trigonal Ca2 Sb2 Sr1 [P-3m1] by DD-RSH-CAM => calculated electronic band gap 1.9 eV
Rh2Cu3 [I4/mmm] by DFT (r2SCAN) (remark: without LO-TO splitting) => highest optical phonon frequency at Γ 246 cm^-1
tetragonal Ca1 Cu1 Ge2 Ru1 [I-4m2] by DFT (PBEsol) => formation energy per atom -0.4 eV/atom
tetragonal Mg2 Nb1 Zn3 [P4/mmm] by MACE-MPA-0 (machine-learned potential) (remark: doubtful: it relaxed to a cell whose proportions differ from the given one's by over 8%) => K0 70 GPa
monoclinic Hf1 Pt2 S3 Se3 [Cm] by vdW-DF3-opt2 => me* 0.40 m₀
hexagonal lead(II) oxide [P6_3mc] by rVV10 (remark: without LO-TO splitting) => highest optical phonon frequency at Γ 445 cm^-1
tetragonal Ni1 Sb1 Ti1 [P4/nmm] by RPA@r²SCAN => formation energy per atom -0.5 eV/atom
rhombohedral Ag2 Ba1 Pd1 [R-3m] by DFT (r2SCAN) (remark: doubtful) => phonon-limited basal-plane resistivity at 300 K 18.20 uOhm cm, phonon-limited electrical resistivity ρc at 300 K 82.21 uOhm cm, electron-phonon coupling constant λ 0.491, 300 K electron mean free path 7.101 nm